Simulation summary

- zirconium indium aluminum nitride (Zr4InAlN2) in P-6m2, Al_{In}^{0}, biaxial ε∥ = -2% on (0001), 32 atoms/cell: DFT-PBEsol N(E) within ~0.4 eV of EF 0.376 states/eV per atom
- Ga2CO in R3m: MACE-MPA-0 (machine-learned potential) VRH shear modulus G 55.94 GPa, polycrystalline Young's modulus (Hill) 145.6 GPa, c11 208.6 GPa, c12 90.22 GPa, c13 71.33 GPa, c33 217.0 GPa
- Ta-W-Mo compound Ta2WMo3 in Amm2, (010) surface, film 4.6 angstroms in thickness: PET-MAD-S 1.6 (machine-learned potential) surface energy σ 2.81 J/m2
- tungsten molybdenum oxide (WMoO6) in P4/nmm, N_{O} (next to 1 W), 1/24 substitution: optB88-vdW total spin moment per cell 1.015 Bohr magnetons, maximum site-projected spin moment 0.614 Bohr magnetons
- Nb4As3N in C2: DFT-r2SCAN E_form -0.62 eV/atom
- titanium niobium nitride (Ti2NbN3) in Immm, V_{Nb}^{0}, relative to the pure elements, supercell of 30 atoms: DFT-PBEsol (remark: doubtful: it includes the strain energy of another functional's geometry) defect formation energy 2.18 eV
- B2 PtAl, (110) surface, film 8.7 angstroms in thickness: DFT-PBE N(E) within ~0.2 eV of EF 0.390 states/eV per atom
- W2MoS3Se3 in Cm: vdW-DF-cx (remark: doubtful) CBM effective mass 0.55 mₑ
- Ge5Si in Imm2, (010) surface, slab thickness 12.1 Å, H-passivated: DFT-PBE EA 3.75 eV
- SnGeSe2 in Pmc2_1, nanosheet, 1L: rev-vdW-DF2 (remark: doubtful) EA 3.85 eV
- WTaS2Se2 in P3m1, P_{S} (next to 3 W), dopant: P, 25%: DFT (LDA) N(E) within ~0.4 eV of EF 0.253 states/eV per atom
- cadmium mercury zinc sulfide (CdHg2Zn5S8) in Pm: DFT-PBE (remark: doubtful: it includes the strain energy of another functional's geometry) alloy formation enthalpy from the Pm parent compounds Hg3Zn5S8 and Cd3Zn5S8 0.069 meV per atom
- Hf3SiO8 in Cmmm, (010) surface, 9.9 Å film: BLYP ionization potential 6.81 eV
- Zr2TiSi3O12 in P2: SCAN calculated electronic band gap 4.73 eV
- Sn2VS3Se3 in Cm, nanosheet, 2-layer stack: PBE+D3(BJ) N(E) within ~0.2 eV of EF 0.334 states/eV per atom, electron spin polarization in an energy window around EF 33.82 %, maximum site-projected spin moment 0.800 Bohr magnetons
- sphalerite-type CdTe: MACE-MPA-0 (machine-learned potential) longitudinal acoustic velocity (polycrystalline average) 3.000 km/s, vt (polycrystal) 1.477 km/s, Debye characteristic temperature from elastic data 148.4 K; vs measured: longitudinal speed of sound 3.35 km/s (zincblende), transverse speed of sound 1.7 km/s (zincblende, 300 K), Debye temperature 158 K (sphalerite, best fit to thermal property data)
- PbSi3Ge4 in P-4m2, neutral Ge vacancy (next to 4 Si), 32-atom cell: DFT-PBEsol mean outward displacement of first-shell atoms from the defect site -0.637 Å, largest displacement magnitude among host-lattice atoms 2.275 Å
- zinc molybdenum tungsten nitride (Zn6MoWN8) in Pm: DFT-r2SCAN average distance between Mo and its 4 nearest neighbours 1.869 Å, average distance between W and its 4 nearest neighbours 1.877 Å
- hexagonal CdSe, (10-10) surface, film 3.8 angstroms in thickness: DFT-PBEsol (remark: doubtful: it includes the strain energy of another functional's geometry) surface energy σ 0.27 J/m2
- 3R-MoSSe, nanosheet, 2-layer stack: rev-vdW-DF2 (remark: doubtful) EA 3.82 eV
- Zn2CdS2Se in F222: HSE06@PBE calculated electronic band gap 2.18 eV
- Th-Al compound ThAl3 in P6_3/mmc: DFT-r2SCAN ρ_calc 6.119 g/cm³, mean nearest-neighbour distance 2.845 Å, lattice parameter a 6.547 Å, lattice parameter c 4.576 Å, average distance between Al and its 12 nearest neighbours 3.095 Å; vs measured: density 6.141 g/cm³ (X-ray density), a = 6.5 Å (Ni3Sn type)
- Co in Fm-3m, (001) surface, 8.7 Å film: WC N(E) within ~0.2 eV of EF 1.160 states/eV per atom, electron spin polarization in an energy window around EF -73.90 %, maximum site-projected spin moment 1.854 Bohr magnetons
- BiYSbO4Br in I4/mmm: DFT (LDA) (remark: doubtful: it includes the strain energy of another functional's geometry) alloy formation enthalpy from the P4/mmm parent compounds YBi2O4Br and YSb2O4Br -15.83 meV per atom